DFT results

* α-cristobalite SiO₂(101) at a single-silanol coverage of 4.9 groups/nm², etch step (*NH)2(*O)SiF + HF(g) + NH3(g) → (*NH)2SiF2 + *OH + NH3(g) (HF breaking the Si-O back bond, with NH3 as the proton's relay; NH in place of two of the site's O neighbours), A_cell = 1.63 nm²: r2SCAN+rVV10 (remark: the saddle covers only a later part of the step) Si-F distance at the transition state (a bond that the reaction forms) 2.61 Å, N-H distance at the transition state (a bond that the reaction forms) 1.03 Å, O-H distance at the transition state (a bond that the reaction forms) 2.05 Å, scissile F–H bond length in the transition structure 5.74 Å, scissile N–H bond length in the transition structure 1.03 Å, scissile Si–O bond length in the transition structure 1.67 Å